First-principles data

r²SCAN predicts that a Ga atom (bonded to 4 O; 3.71 Å from the defect) at an O vacancy (charge 0; the missing O was bonded to 1 In and 3 Zn; nearest metals In at 1.4 Å, Zn at 1.7 Å, Zn at 2.1 Å, Zn at 2.4 Å and Ga at 3.7 Å) in melt-quenched amorphous InGaZnO4 (quench rate 270 K/ps) (remark: not checked against measurements; a learned potential made the glass; with the core hole its sign may differ) has a Ga 1s binding energy shift in the initial-state approximation, relative to the Ga mean in the pristine film of 0.33 eV and a defect-induced initial-state shift in the Ga 1s binding energy of the same atom of 0.20 eV.

r²SCAN gives a Ga atom (bonded to 4 O; 3.55 Å from the defect) at an O vacancy holding one H (charge -1; as H on metal; the missing O was bonded to 4 Ga; nearest metals Ga at 1.9 Å, Ga at 2.1 Å, Ga at 2.2 Å, Ga at 2.3 Å and Ga at 3.2 Å) in glassy Ga2O3 (remark: not checked against measurements; a learned potential made the glass; metals trap two of the electrons, and in HSE06 such forms are almost never as stable as charge +1; without the cell's charged background, about 0.2 eV higher per unit of positive charge; with the core hole its sign may differ) a Ga 1s binding energy shift in the initial-state approximation, relative to the Ga mean in the pristine film of 0.14 eV and a defect-induced initial-state shift in the Ga 1s binding energy of the same atom of -0.12 eV.